DFT results

With rev-vdW-DF2, we obtain for the band of the C-C stretch of CH3 bonded to C (mixed with the N-C stretch of CH2 bonded to C and N; the 3rd highest in wavenumber of 3 such; 2 modes per cell) at the reacting site after the step Hf(NEtMe)4 → Hf(NEtMe)3* + NEtMe* on clean (100) face of silicon with p(2×2)-ordered buckled dimers (lateral cell size 1.2 nm²) (remark: not checked against measurements; the product may have lower forms) an out-of-plane IR intensity per cell of 17 km/mol.
With LAK on r²SCAN geometries, we obtain for a Ga atom (bonded to 4 O; 2.80 Å from the defect) at interstitial H (charge +1; as a hydroxyl; nearest metals Zn at 2.4 Å, Zn at 2.5 Å, Zn at 2.6 Å, Zn at 2.6 Å and Ga at 2.8 Å) in amorphous gallium zinc oxide with an atomic Ga:Zn ratio of 1:5 (remark: such values missed their lab check; a learned potential made the glass) a ⁷¹Ga quadrupolar coupling constant C_Q of -14.5 MHz.
With HSE06 ΔSCF on r²SCAN geometries, we obtain for a hydroxyl's O at interstitial H (charge -1; with two electrons trapped on metals) in amorphous In-Ga-Zn oxide (In:Ga:Zn = 5:1:3) (remark: a learned potential made the glass; most sites may ionize in a larger cell; some sites aren't minima in HSE06; most sites include a lasting rearrangement of the glass; most sites are probably less stable than at charge +1) a 1σ scatter in ΔE_B(O 1s) over 26 sites of 0.47 eV.
Calculations on the reaction N-ZrCl2(NH2)* + NH3 → N-ZrCl(NH2)2* + HCl (co-reactant's ligand exchange; following N-H* + ZrCl4 → N-ZrCl3* + HCl and then N-ZrCl3* + NH3 → N-ZrCl2(NH2)* + HCl; the grafted Zr is bonded to one N and three NH2 of the surface) on β-Si3N4(0001) functionalized with 6.0 NH2 and 6.0 NH per square nanometer (periodic cell with a 1.50 nm² cross section) with HSE06-D3(BJ)//r²SCAN+rVV10 yield a calculated electronic gap of the thin slab model with its surface states prior to the reaction step of 4.45 eV, an E_HOMO − E_vac of the slab before the reaction step of -6.20 eV, a pre-reaction slab LUMO (vs. vacuum) of -1.74 eV, a calculated energy gap of the reacted thin slab including surface states once any gaseous product has left of 4.55 eV, a post-reaction HOMO level of the slab relative to E_vac (any gaseous by-product removed) of -5.84 eV and a slab LUMO energy relative to vacuum after the reaction step (any gaseous product removed) of -1.29 eV.
With r²SCAN+rVV10, we obtain for rutile-phase TiO2 containing 1 La and 1 Sb in place of Ti atoms per 16 formula units (lowest-energy configuration found, zero stress, space group P1) (remark: not checked against measurements; the rutile cell is partly reconstructed; the rutile cell can't hold a distortion that may lower it) a Sb-site ECoN of 6, a maximum deviation of antimony from its ideal crystallographic position of 0.05 Å, an average length of the bonds to lanthanum of 2.313 Å, a d_min of La bonds of 2.249 Å, a La-site ECoN of 6.1 and a maximum deviation of lanthanum from its ideal crystallographic position of 0.41 Å.
Calculations on the reaction O-H* + Ta(NtBu)(NEt2)3 → O-Ta(NtBu)(NEt2)2* + HNEt2 (first ligand exchange) on hydroxylated monoclinic HfO2(001), with 7.6 bridging OH per nm² (1.06 nm² cell) with RPBE//r²SCAN+rVV10 (remark: not checked against measurements) yield an E_ads before reaction (negative = bound) of 1.09 eV, an overall reaction energy, from separated reactants to separated products of 0.54 eV, an energy change from the separated reactants to the separated products, at the energetically preferred site found of 0.42 eV, an energy of the adsorbed products relative to the separated reactants, before desorption of 1.54 eV and an energy cost of desorbing the gaseous product from the surface of -1.00 eV.
With rev-vdW-DF2, we obtain for the reaction CH3CH(CH3)OH* → CH3CH(CH3)O* + H* on Mo(110) precovered with 2.3 acac per nm² (1.75 nm² cell, acac: acetylacetonate) (remark: this method missed its lab check on clean surfaces' barriers; the layer has a lower arrangement that the search missed; the clean surface's cell may differ in width) a transition-state destabilisation relative to the clean surface, both energies referenced to the gas (positive = less stable) of 0.33 eV.
Calculations on N(CH3)2 adsorbed on the Al-terminated Ni2Al3(10-11) surface with r²SCAN+rVV10//rev-vdW-DF2 (remark: the same calculation in rev-vdW-DF2 missed its lab check) yield a ΔE_f (vs. CH4(g), NH3(g), H2(g)) of 0.50 eV.
Calculations on one NO molecule in regular-density glassy SiO2 (structure created by bond switching) (at one cell's bottleneck, in a ring of 9 Si and 9 O atoms, centred 2.1 Å from the nearest atom of the undisturbed glass, closest contact N to O 2.42 Å) with r²SCAN on r²SCAN+rVV10 geometries (remark: not checked against measurements; the glass is a bond-switching model; the search can miss sites where the gas takes an electron or reacts) yield a bottleneck energy of the easiest permeation path through the glass, relative to the permeant in vacuum of 0.89 eV and an energy barrier for diffusion along the easiest path through the glass (highest point minus lowest-energy site) of 1.00 eV.
With r²SCAN, we obtain for Rh diffusion by exchange with a vacancy in tungsten monocarbide (P-6m2, No. 187) (substitutional on the C site, paired with V_C) (remark: not checked against measurements; an upper bound; activation energies built on it missed their lab check) a migration barrier within the (001) plane of 3.93 eV, an upper bound on the migration barrier for three-dimensional diffusion of 5.15 eV and a highest transition-state energy among the impurity hops, referenced to the ground-state impurity–vacancy complex of 1.27 eV.
Calculations on the reaction Co(acac)2* → Co(acac)* + acac* on Si-terminated CoSi2(111) precovered with 8.1 H per nm² (1.49 nm² cell, acac: acetylacetonate) with rev-vdW-DF2 (remark: this method missed its lab check on clean surfaces' barriers; the layer has a lower arrangement that the search missed; DFT didn't follow the whole path) yield an activation energy from the adsorbed reactant of 0.71 eV, a TS energy vs. gas-phase reactant of -1.34 eV and a transition-state destabilisation relative to the clean surface, both energies referenced to the gas (positive = less stable) of 0.05 eV.
Calculations on a Ga atom (bonded to 4 O; 3.36 Å from the defect) at interstitial H (charge -1; as H on metal; nearest metals Ga at 1.7 Å, Zn at 1.9 Å, Ga at 2.5 Å, Ga at 2.6 Å and Ga at 3.2 Å) in a-In–Ga–Zn–O with cation ratio In:Ga:Zn = 1:4:1 with r²SCAN (remark: not checked against measurements; a learned potential made the glass; usually not the lowest form at this charge; without the cell's charged background, about 0.2 eV higher per unit of positive charge; with the core hole its sign may differ) yield an initial-state Ga 1s core-level binding energy shift relative to the Ga average in the defect-free film of -0.17 eV and a Ga 1s BE shift (initial state only, same atom, defective minus pristine) of -0.13 eV.
With r²SCAN ΔSCF on r²SCAN+rVV10 geometries, we obtain for a surface Ti atom (bonded to 5 N, and to Cl of the adsorbate; level with the adsorbate-free surface's top heavy atom; one of 3 alike) beside intact adsorbed MoOCl4 on pristine TiN (100) facet (coverage = 0.86/nm2) (remark: its lab check passed, but had no case like this; partly dissociated, with a bond stretched by over 18%; may be in another magnetic state; its calibration, in a metal, may not carry over; may include a change of magnetic state) a Ti 2p3/2 core-level binding energy relative to E_F (calibrated against one experimental peak) of 453.98 eV.
With r²SCAN+rVV10, we obtain for the reaction Sn(tfac)3* + F* → Sn vacancy + SnF(tfac)3(g) (tfac = trifluoroacetylacetonate) at a top Sn atom (originally bonded to 6 F) on SnF4(001) (lateral cell area of 1.65 nm²) (remark: not checked against measurements; a state may be metastable; crowded by its periodic images) an E_des of the etch product of 3.64 eV.
Calculations on a surface Cu atom (bonded to 9 Cu, and to Ta of the adsorbate; 0.1 Å above the adsorbate-free surface's top heavy atom) beside the adsorbed product of the step Ta(NMe2)5 → Ta(NMe2)4* + NMe2* on clean Cu(111) surface (coverage = 1.14/nm2) with r²SCAN ΔSCF on r²SCAN+rVV10 geometries (remark: its lab check passed, but had no case like this; the product may have lower forms) yield a Cu 2p3/2 core-level binding energy relative to E_F (calibrated against one experimental peak) of 932.55 eV, a Cu 2p3/2 binding energy shift relative to the substrate peak of -0.25 eV, a Cu 2p3/2 initial-state shift vs. the substrate line of -0.23 eV and a final-state relaxation term in BE(Cu 2p3/2) − BE(substrate Cu 2p3/2) of -0.02 eV.
Calculations on the reaction MoH2Cp2* + H* → MoH2(Cp)* + CpH* on Mo/Si-terminated tetragonal MoSi2(110) with harmonic transition-state theory on optB88-vdW//rev-vdW-DF2 (remark: the same calculation in rev-vdW-DF2 missed its lab check on barriers; only an estimate, as no saddle converged) yield a log₁₀(k_1/s⁻¹), forward step, per site with θ = 1 for each adsorbed reactant, T = 200 °C of 1.8, a log₁₀(k_1/s⁻¹), forward step, per site with θ = 1 for each adsorbed reactant, T = 300 °C of 3.6, a log₁₀(k_1/s⁻¹), forward step, per site with θ = 1 for each adsorbed reactant, T = 400 °C of 4.9 and a log10 k_b (s⁻¹ per site, unit coverages) at 300 °C of 2.2.